- Pb4MnAs3O13 (R3m): PBE+U a 7.264 Å, c lattice constant 17.79 Å
- TiBi2AlO6 (R3), +0.75% shear strain between [11-20] and [0001]: DFT (PBEsol) DOS within ~0.2 eV of E_F 0.332 states/eV per atom, total energy per atom referenced to zero strain 0.144 meV per atom, tangential stress 0.532 GPa
- ordered Zn₀.₅Hg₀.₅S₀.₅Se₀.₅ (R3m): DFT (PBEsol) lowest zone-center optical phonon frequency (negative if imaginary) 36.03 cm-1
- RbTiSSe (Pmm2): DFT (PBEsol) computed band gap E_g 0.00 eV
- Li₂PdIn (F4̄3m): PW91 lowest zone-center optical phonon frequency (negative if imaginary) 129.1 cm-1
- PbSiN₂ (P3m1), -0.5% biaxial strain in the (0001) plane: PBE+D3(BJ) a 3.103 Å, c lattice constant 7.123 Å, ρ_calc 7.361 g/cm^3, nearest-neighbor distance averaged over all atoms 1.883 Å, minimum first-shell coordination distance d_min of Pb 2.241 Å, maximum first-shell Pb–neighbour separation r_max 2.241 Å
- TaMoN₂ (P4/mmm): DFT (PBEsol) volume per atom 10.2 Å³ per atom
- TiHf₂TaSi₄ (Pmmm): PET-OMat-S (machine-learned potential) Voigt–Reuss–Hill shear modulus 45.87 GPa, isotropic Young's modulus in the Voigt–Reuss–Hill (VRH) scheme 123.6 GPa, Voigt-Reuss-Hill Poisson ratio ν_VRH 0.348, longitudinal sound velocity v_l (polycrystalline) 4.731 km s⁻¹, transverse elastic wave velocity in the polycrystal 2.287 km s⁻¹, θ_D from the mean sound velocity 300.4 K
- VPt₂Te₆ (C2/m): PBE+D3(BJ) ρ_calc 9.044 g/cm^3, nearest-neighbor distance averaged over all atoms 2.698 Å, a 20.83 Å, b-axis length 3.939 Å, c lattice constant 5.401 Å, β (conventional cell) 90.42 deg
- HfSi₂O₆ (C2): HSE06@PBE computed band gap E_g 6.73 eV
- Ti₄Ru₂CN (P3̄m1): SevenNet-0 (machine-learned potential) (remark: without LO-TO splitting) highest optical phonon frequency at Γ 634 cm-1
- CuPt-ordered In₀.₅Ga₀.₅As (R3m): r2SCAN meta-GGA volume per atom 25.6 Å³ per atom